{"compound": "S segregants at the asymmetric 52.2° Σ75 (3 -4 0)/(2 -11 10) grain boundary in fcc Rh", "system": "lowest-energy decoration found, 3.69 solute atoms per nm²", "method": "r2SCAN", "remark": "not checked against measurements", "segregation energy per solute, mean, from its most favourable site in bulk Rh (negative if bound) [eV]": -2.31}